Calculated properties

Crystal  System  Method  Remark  Bader atomic charge Q of the attacked gallium centre [e]  net Bader charge on the departing O [e]  Bader charge q of the F from the incoming molecule [e]  q_Bader(transferred H) [e]
amorphous InGaZnO4  reaction Ga-O + HF → Ga-F + H-O of one molecule with one Ga-O bond, at one 1.89 Å bond picked for a low product, with the attacked Ga bonded to 5 O, and the leaving O to 2 Ga and 1 Zn at angles of 96° and 149° to the bond, in the product  r²SCAN+rVV10  a learned potential made the glass; other bonds change too; the molecule falls apart with no barrier; the attacked bond doesn't fully break  2.01  -1.33  -0.80  0.66